crystal & space group & functional & computed band gap [eV] \\
\hline
Pb$_{2}$S$_{3}$ & R-3m, No. 166 & r²SCAN+rVV10 & 0.0 \\